Computed values

We ran r2SCAN+rVV10 on a gain peak (mostly the Si-H stretch of SiH bonded to three Si) in the infrared difference spectrum (after less before, reacting groups only, field normal to the surface, 20 cm-1 line width) of the step H2O(g) → OH* + H* (at the two atoms of one dimer (bare Si and bare Si)) on clean (2 × 1) Si(001) surface (2.4 nm² per periodic cell) (remark: the product may have lower forms) and found that its harmonic wavenumber is 2161 cm-1.

When the Sr(Hf)-C(O) associate in ordered Hf0.5Zr0.5O2 [Pc] (polar orthorhombic phase, Hf and Zr in alternate (001) planes, charge +4, at a 3-fold site of O, C1 symmetry, local vibrational mode: the 3rd highest of 5, mostly of atoms other than the defect's C) is calculated with PBEsol at r2SCAN's lattice (remark: its lab check passed, but had no case like this; the structure changed as it relaxed), the harmonic wavenumber is 1090 cm-1.